DFT results

Si: silicon with 1 C, 1 N and 2 H added, and 1 Si removed, in charge state −1, structure 961af8 by PBEsol => energy from the start -0.11 eV